First-principles data

underdense amorphous InGaZnO4 of density 5.24 g/cm³, In atom (bonded to 5 O; 3.77 Å from the defect) at an O vacancy holding two H (charge 0; as two H on metals; the missing O was bonded to 1 In, 1 Ga and 1 Zn; nearest metals Ga at 1.7 Å, Zn at 2.0 Å, In at 2.6 Å, Zn at 3.0 Å and In at 3.6 Å) by r2SCAN meta-GGA (remark: such values missed their lab check, which had only other elements; a learned potential made the glass; includes a lasting rearrangement of the glass) => quadrupole coupling C_Q of ¹¹⁵In -354 MHz, field-gradient asymmetry η 0.28
amorphous oxide with a metal composition of In:Ga:Zn = 3:2:1, In atom (neighbours O at 2.13, 2.14, 2.19 and 2.23 Å; H at 1.83 Å; nearest metal Ga at 2.96 Å; 1.83 Å from the defect) at an O vacancy holding one H (charge -1; as H on metal; the missing O was bonded to 2 In and 1 Ga; nearest metals Ga at 1.7 Å, In at 1.8 Å, In at 2.2 Å, Ga at 3.1 Å and Ga at 3.4 Å) by LAK on r2SCAN geometries (remark: such values missed their lab check, which had only other elements; a learned potential made the glass; it may ionize in a larger cell; metals trap two of the electrons, and in HSE06 such forms are almost never as stable as charge +1) => quadrupole coupling C_Q of ¹¹⁵In -171 MHz, field-gradient asymmetry η 0.83
indium gallium oxide (amorphous, 1 In per 5 Ga), In atom (bonded to 5 O and 1 H; to 6 O without the defect; 1.86 Å from the defect) at an O vacancy holding one H (charge -1; as H on metal; the missing O was bonded to 1 In and 2 Ga; nearest metals Ga at 1.3 Å, Ga at 1.8 Å, In at 2.4 Å, Ga at 3.1 Å and Ga at 3.6 Å) by LAK on r2SCAN geometries (remark: such values missed their lab check, which had only other elements; a learned potential made the glass; the structure isn't a minimum in HSE06; it may ionize in a larger cell; metals trap two of the electrons, and in HSE06 such forms are almost never as stable as charge +1; the sign means little, as η is near 1) => quadrupole coupling C_Q of ¹¹⁵In -210 MHz
amorphous oxide with a metal composition of In:Ga:Zn = 4:2:3, In atom (bonded to 5 O; 3.67 Å from the defect) at an O vacancy with one H 3.5 Å away (charge -1; as H on metal; the missing O was bonded to 3 In and 1 Zn; the metals nearest to the vacant site are In at 1.9 Å, In at 2.2 Å, In at 2.2 Å, In at 2.4 Å and Zn at 2.9 Å) by HSE06 on r2SCAN geometries (remark: such values missed their lab check, which had only other elements; a learned potential made the glass; it may ionize in a larger cell; metals trap two of the electrons, and in HSE06 such forms are almost never as stable as charge +1) => quadrupole coupling C_Q of ¹¹⁵In -82 MHz
indium zinc oxide (amorphous, 1 In per 3 Zn), In atom (bonded to 6 O; 3.00 Å from the defect) at interstitial H (charge +1; as a hydroxyl; nearest metals Zn at 2.3 Å, Zn at 2.5 Å, In at 2.8 Å, In at 2.8 Å and In at 3.0 Å) by HSE06 on r2SCAN geometries (remark: such values missed their lab check, which had only other elements; a learned potential made the glass; includes a lasting rearrangement of the glass) => quadrupole coupling C_Q of ¹¹⁵In 285 MHz
indium gallium oxide (amorphous, 2 In per 1 Ga), In atom (bonded to 5 O and 1 H; to 6 O without the defect; 2.09 Å from the defect) at an O vacancy holding one H (charge +1; as H on metal; the missing O was bonded to 2 In and 1 Ga; nearest metals Ga at 1.9 Å, In at 2.3 Å, In at 2.6 Å, In at 3.2 Å and In at 3.4 Å) by HSE06 on r2SCAN geometries (remark: such values missed their lab check, which had only other elements; a learned potential made the glass) => quadrupole coupling C_Q of ¹¹⁵In 220 MHz
indium zinc oxide (amorphous, 5 In per 1 Zn), In atom (bonded to 6 O; 3.90 Å from the defect) at an O vacancy (charge +2; the missing O was bonded to 1 In and 2 Zn; nearest metals In at 2.2 Å, Zn at 2.3 Å, Zn at 2.5 Å, In at 3.2 Å and In at 3.7 Å) by HSE06 on r2SCAN geometries (remark: such values missed their lab check, which had only other elements; a learned potential made the glass) => quadrupole coupling C_Q of ¹¹⁵In 349 MHz
amorphous oxide with a metal composition of In:Ga:Zn = 2:1:1, In atom (bonded to 6 O at 2.14 to 2.33 Å), quenched sample no. 8, free of defects by HSE06 on r2SCAN geometries (remark: such values missed their lab check, which had only other elements; a learned potential made the glass) => quadrupole coupling C_Q of ¹¹⁵In 222 MHz
amorphous In-Ga oxide (In:Ga = 1:1), In atom (neighbours O at 2.09, 2.11, 2.25 and 2.35 Å; H at 1.73 Å; nearest metal In at 3.15 Å; 1.73 Å from the defect) at an O vacancy with one H 2.5 Å away (charge -1; as H on metal; the missing O was bonded to 3 In; the metals nearest to the vacant site are In at 1.6 Å, In at 1.9 Å, In at 2.2 Å, Ga at 3.2 Å and In at 3.5 Å) by LAK on r2SCAN geometries (remark: such values missed their lab check, which had only other elements; a learned potential made the glass; metals trap two of the electrons, and in HSE06 such forms are almost never as stable as charge +1) => quadrupole coupling C_Q of ¹¹⁵In -437 MHz, field-gradient asymmetry η 0.59
amorphous oxide with a metal composition of In:Ga:Zn = 1:4:1, In atom (with a share of the trapped electrons; neighbours O at 2.03, 2.14 and 2.19 Å; nearest metal Ga at 2.53 Å; 3.4 Å from the defect) at interstitial H (charge -1; as a hydroxyl; nearest metals Ga at 2.5 Å, Ga at 2.7 Å, In at 2.7 Å, In at 2.7 Å and Zn at 2.8 Å) by LAK on r2SCAN geometries (remark: such values missed their lab check, which had only other elements; a learned potential made the glass; metals trap two of the electrons, and in HSE06 such forms are almost never as stable as charge +1; includes a lasting rearrangement of the glass) => quadrupole coupling C_Q of ¹¹⁵In -422 MHz, field-gradient asymmetry η 0.69
amorphous In-Ga-Zn oxide (In:Ga:Zn = 10:1:1), In atom (bonded to 6 O at 2.07 to 2.48 Å) (the lower in coupling of 2 such), defect-free, quenched sample 6 by HSE06 on r2SCAN geometries (remark: such values missed their lab check, which had only other elements; a learned potential made the glass) => quadrupole coupling C_Q of ¹¹⁵In 177 MHz
amorphous In-Zn oxide (In:Zn = 1:2), In atom (bonded to 5 O; 3.93 Å from the defect) at an O vacancy (charge 0; the missing O was bonded to 2 In and 2 Zn; nearest metals In at 1.5 Å, Zn at 1.9 Å, Zn at 2.4 Å, In at 2.5 Å and Zn at 2.9 Å) by HSE06 on r2SCAN geometries (remark: such values missed their lab check, which had only other elements; a learned potential made the glass; includes a lasting rearrangement of the glass) => quadrupole coupling C_Q of ¹¹⁵In 107 MHz